Computed values

DFT-r2SCAN predicts that an O atom (bonded to 1 In, 1 Ga and 1 Zn; 2.85 Å from the defect) at interstitial H (charge -1; as H on metal; nearest metals Zn at 1.6 Å, Zn at 2.0 Å, In at 2.7 Å, Ga at 2.8 Å and Zn at 3.1 Å) in amorphous phase of InGaZnO<sub>4</sub> (270 K/ps quench) (remark: such values missed their lab check; a learned potential made the glass; usually not the lowest form at this charge; includes a lasting rearrangement of the glass; the sign means little, as η is near 1) has a quadrupole coupling C_Q of ¹⁷O of 4.35 MHz and a field-gradient asymmetry η of 0.90.